Simulation summary

Formula; Space group; Case; Theory; Lattice thermal conductivity in its best direction at 300 K by the Boltzmann equation in r2SCAN [W/(m K)]; Mean lattice thermal conductivity with one isotope of each element at 300 K by the Boltzmann equation in r2SCAN [W/(m K)]; Share of the heat-carrying phonons' scattering that is by four-phonon collisions at 300 K by the Boltzmann equation in r2SCAN [%]; Free path beyond which half of the heat is carried at 300 K by the Boltzmann equation in r2SCAN [nm]; Lattice thermal conductivity along a at 300 K by the Boltzmann equation in r2SCAN [W/(m K)]; Lattice thermal conductivity along b at 300 K by the Boltzmann equation in r2SCAN [W/(m K)]
RaTe; #225; temperature: 300; r2SCAN; 5.09; 5.11; 17.6; 35.0; 5.09; 5.09